With RPBE//r2SCAN+rVV10, we obtain for the etch step CH3F(g) → CH3 (on 1 O) + F (on 2 Hf) (CH3F breaking its C-F bond) on clean m-HfO2(001) (1.06 nm² cell) (remark: not checked against measurements; the surface is metastable, as it has a lower form) an E_ads before reaction (negative = bound) of -0.11 eV and a reaction energy from the separated reactants to the product of -1.61 eV.